K2Cu5Te5 (Cmcm), r2SCAN-relaxed structure, a < b < c
functional: r2SCAN + SOC
remark: without dispersion, so weakly bound layers or chains may lie too far apart
mean Fermi velocity: 4.90 ×10⁵ m/s

In-Ga-O in the amorphous phase (In:Ga at. ratio 3:1), O atom (bonded to 4 In; 2.77 Å from the defect) at interstitial H (charge -1; as a hydroxyl; nearest metals In at 2.5 Å, In at 2.5 Å, In at 2.8 Å, In at 3.0 Å and In at 3.1 Å)
functional: HSE06 on r2SCAN geometries
remark: such values missed their lab check; a learned potential made the glass; it may ionize in a larger cell; metals trap two of the electrons, and in HSE06 such forms are almost never as stable as charge +1; includes a lasting rearrangement of the glass
quadrupole coupling C_Q of ¹⁷O: -2.48 MHz

H-transfer step from adsorbed CH2CH2OH to the Pt(111) surface, CH2CH2OH* → CH2CHOH* + H*
functional: rev-vdW-DF2
C-H distance in the transition state (breaking bond): 1.65 Å
magnitude of the transition state's imaginary frequency (rigid slab): 570 cm-1
net Bader charge on the adsorbate in the transition state: 0.28 e
zero-point correction to the forward barrier: -0.19 eV

a-Ta2O5 slab with 4.7 surface OH per nm², reaction O-H* + Ru(EtCp)2 → O-Ru(EtCp)* + EtCpH (Ru(EtCp)2 = bis(ethylcyclopentadienyl)ruthenium) at a full inhibitor layer of trimethoxy(propyl)silane (bound by Si(nPr)(OMe)3 + H* → SiC5H13O2* + CH4O; 1.6 per nm²), 1.27 nm² of surface per supercell
functional: rev-vdW-DF2//r2SCAN+rVV10
remark: not checked against measurements; one patch of a glass that a learned potential made; the separated products may be too high; the slab has a lower form
reaction energy (from the separated reactants to the separated products): 1.69 eV

monoclinic HfO2, Co interstitial defect (Co(i)), μ_tot(q = -1) = 0 μB, μ_tot(q = -2) = 1 μB
functional: HISS
remark: one charge is never the lowest (negative U)
mass-weighted displacement ΔQ between the charge states (-1/-2): 7.26 amu^½ Å
largest displacement of an atom between the charge states (-1/-2): 0.92 Å

decomposition AlF3* → AlF2* + F* over Al-terminated γ-TiAl(110)
functional: r2SCAN+rVV10//rev-vdW-DF2
remark: the same calculation in rev-vdW-DF2 missed its lab check; the slab's lower magnetic state isn't used
activation barrier from the adsorbed reactant: 0.84 eV
energy of the transition state relative to the gas-phase reactant: -1.64 eV

a-Al2O3 slab with 7.2 surface OH per nm², reaction O-H* + MoCl5 → O-MoCl4* + HCl at a full inhibitor layer of acetic acid (bound by AcOH + OH* → C2H3O2* + H2O; 5.4 per nm²), 1.11 nm² of surface per supercell
functional: optB88-vdW//r2SCAN+rVV10
remark: not checked against measurements; a product has no bond to the surface, and might desorb; a surface atom is drawn up, over an unknown barrier; one patch of a glass that a learned potential made; other bonds change too; the reference layer relaxed to a lower form; the slab has a lower form
reaction energy (from the separated reactants to the adsorbed products): 0.58 eV
reaction energy (from the separated reactants to the separated products): 0.90 eV

H loss from adsorbed Mo(NH)Br3 to give MoNBr3* and H* on β-Mo2N(001) with Mo/N termination
functional: RPBE//rev-vdW-DF2
remark: the program warned about an electronic state
activation barrier from the adsorbed reactant: 1.01 eV

3C-SiC (F-43m), interstitial Ti
functional: DD-RSH-CAM
remark: a lower state may be missing; less sure for a partly filled d or f shell; this method missed its lab check
transition level above valence band (+4/+3): 0.92 eV
transition level below conduction band (+4/+3): 1.52 eV
transition level above valence band (+3/+2): 1.34 eV
transition level below conduction band (+3/+2): 1.11 eV
transition level above valence band (+2/+1): 1.78 eV
transition level below conduction band (+2/+1): 0.67 eV

BPSG dielectric containing three boron and two phosphorus atoms per 14 silicon atoms (represented by Si28B6P4O75), reaction B-O + H2 → B-H + H-O of one molecule with one B-O bond, at the bond giving the lowest saddle point located
functional: r2SCAN+rVV10
remark: barely checked against measurements; the glass is a bond-switching model; probably about 0.2 eV too low, to judge by coupled cluster on molecules; the attacked bond doesn't fully break
activation barrier (from the molecule's lowest state beside the bond): 0.72 eV

F_Se defect in a free-standing 1T-SnSe2 monolayer
functional: hybrid DFT (HSE06)
remark: a carrier spreads over the cell; such sites, shapes and spins missed their lab check
net spin moment (charge 0): 1 μB
distance from the F atom to its nearest neighbour, Sn (charge 0): 2.25 Å
Bader charge of the F atom (charge 0): -0.81 e

cyclo[CCHCH(O)CHCHCH] adsorbed on Ir(211)
functional: optB88-vdW//rev-vdW-DF2
remark: the same calculation in rev-vdW-DF2 missed its lab check
formation energy (against H2O(g), CH4(g) and H2(g)): 5.68 eV

gaseous Sb(CF3)Cl2
functional: PBE0-D3(BJ)
Sb-C distance (centre to ligand): 2.233 Å
Sb-Cl distance (centre to ligand): 2.330 Å
intrinsic atomic orbital charge on the central Sb: 0.94 e
Bader charge on the central Sb: 1.47 e

1T-TiSe2, DFT-r2SCAN optimised crystal structure
functional: PBEsol + Boltzmann transport with a constant mean free path
remark: the same calculation in r2SCAN missed its lab check; without dispersion, so weakly bound layers or chains may lie too far apart; it has a gap, or nearly one, in some functional, so may be no metal; the lattice has imaginary phonons at 295 K in one or more functionals; the mean Hall coefficient's sign depends on the scattering that is assumed; so anisotropic that a polycrystal's value can lie far from the mean
ordinary weak-field Hall coefficient at 295 K (negative if electron-like) (field along a): -58.3 ×10⁻¹⁰ m³/C
ordinary weak-field Hall coefficient at 295 K (negative if electron-like) (field along c): 10.8 ×10⁻¹⁰ m³/C
ordinary weak-field Hall coefficient at 295 K (negative if electron-like) (averaged over directions): -35.3 ×10⁻¹⁰ m³/C

Re + Pb system (two neutral atoms in free space), lowest state found, impact parameter b = 0, vs. Ecm
functional: scalar-relativistic CCSD(T)
remark: not checked against measurements; lacks spin-orbit coupling, which matters here; less sure, as one determinant describes the pair poorly
distance of closest approach (at 30 eV): 1.596 Å

TMS-functionalized α-cristobalite SiO2(101) with 2.4 O-TMS and 2.4 OH per nm², C atom (bonded to 3 H and Al; one of 3 alike) of intact adsorbed AlMe3, coverage 0.61 × 10¹⁴ cm⁻²
functional: r2SCAN ΔSCF on r2SCAN+rVV10 geometries
remark: not checked against measurements; one of several forms of this termination
core-level C 1s binding-energy shift (relative to C bonded to 3 H and Al in gaseous AlMe3): -1.77 eV
initial-state part of the C 1s shift (relative to C bonded to 3 H and Al in gaseous AlMe3): -0.88 eV
final-state (screening) part of the C 1s shift (relative to C bonded to 3 H and Al in gaseous AlMe3): -0.89 eV

monoclinic ZrO2, interstitial O (O(i)), charge state 0, at the O site coordinated by 3 Zr at 2.05–2.16 Å
functional: DFT (r2SCAN)
remark: such values missed their lab check
initial-state O 1s binding-energy shift from the perfect crystal (one atom 2.7 Å from the defect's centre, the higher in value of 2 sorts there): 0.10 eV
initial-state O 1s binding-energy shift from the perfect crystal (mean over 2 atoms 2.9 Å from the defect's centre): 0.00 eV
initial-state O 1s binding-energy shift from the perfect crystal (one atom 3.1 Å from the defect's centre): 0.05 eV
initial-state O 1s binding-energy shift from the perfect crystal (one atom 3.6 Å from the defect's centre): -0.10 eV
initial-state O 1s binding-energy shift from the perfect crystal (one atom 4.4 Å from the defect's centre): 0.13 eV

gaseous SiCl(SH), name: chloro(sulfanyl)silicon
functional: CCSD(T)//ωB97X-D3(BJ)
remark: not checked against measurements
vertical ionization energy: 9.50 eV
adiabatic ionization energy: 9.10 eV
vertical electron affinity: 0.63 eV
adiabatic electron affinity: 0.95 eV
anion vertical detachment energy: 1.50 eV

MoCl5 on clean Cu(111), molecularly adsorbed at 1.14 per nm²
functional: vdW-DF2
remark: the same calculation in r2SCAN+rVV10 missed its lab check
adsorption energy (negative if bound): -1.83 eV

regular carbon-carbon bond close to the polar-face 4H-SiC/SiO2 interface in model 4, 1.1 Å into the 4H-SiC from interface 1, the Si face, (0001), of 4H-SiC against SiO2, total charge 0, reaction: C-C + HCl → C-Cl + H-C
functional: RPBE
remark: one path at one site in one model; not checked against measurements
forward barrier: 4.36 eV

Mn at the Σ5 (310)[001] symmetric tilt grain boundary in fcc Rh, one solute atom per 0.91 nm²
functional: DFT (r2SCAN)
remark: only its sign was checked against measurements
Rice-Wang change in the work of separation per solute atom (negative if embrittling) (solute left where the cleavage finds it): -0.12 eV
change in the work of separation per area (solute left where the cleavage finds it): -0.02 J/m²

BN (F-43m), substitutional Zn impurity at the B site, global-minimum configuration found for each charge state
functional: hybrid DFT (HSE06)
remark: not checked against measurements
isotropic principal value of the elastic dipole (positive if it expands the crystal) (charge -1, Fermi level at the valence band top): 25.1 eV

zinc-blende GaP (F-43m), Mg interstitial defect (Mg(i)), charge state +2, free-carrier scattering neglected, defect concentration 1 × 10²⁰ cm⁻³, T = 300 K, RTA
functional: PBEsol (partly with r2SCAN force constants) + T-matrix and Boltzmann transport
remark: the same calculation in r2SCAN missed its lab check on dopants that give free carriers; the defect's scattering is probably a little low
phonon frequency (below which 50% of the heat is carried): 1.6 THz
phonon mean free path (below which 50% of the heat is carried): 730 nm

gas-phase reaction Ni(CH2CHCH2)2 → NiH(CH2CHCH2) + CH2CCH2
functional: rev-vdW-DF2//PBE0-D3(BJ)
remark: not checked against measurements
reaction enthalpy at 298 K: 296.9 kJ/mol